Simulation summary

r²SCAN + spin-orbit coupling run on orthorhombic strontium zirconate in Pnma, No. 62, electron transport finished: Seebeck coefficient at 600 K (doping 1e+18 per cm³) = -650 μV/K, Seebeck coefficient at 600 K (doping 1e+19 per cm³) = -454 μV/K, Seebeck coefficient at 600 K (doping 1e+20 per cm³) = -268 μV/K, Seebeck coefficient at 600 K (doping 1e+21 per cm³) = -119 μV/K
r²SCAN + spin-orbit coupling run on gamma-tellurium dioxide, electron transport finished: Seebeck coefficient at 300 K (doping 1e+18 per cm³) = -521 μV/K, Seebeck coefficient at 300 K (doping 1e+19 per cm³) = -325 μV/K, Seebeck coefficient at 300 K (doping 1e+20 per cm³) = -149 μV/K, Seebeck coefficient at 300 K (doping 1e+21 per cm³) = -49 μV/K